| crystal | symmetry | functional | remark | energy relative to the composition-weighted average of Mg2CuF8 and Sr2CuF8 in their C2/m forms [meV/atom] |
|---|---|---|---|---|
| SrMgCuF8 | Cm, No. 8 | r2SCAN0 | doubtful: it includes the strain energy of another functional's geometry | 21.42 |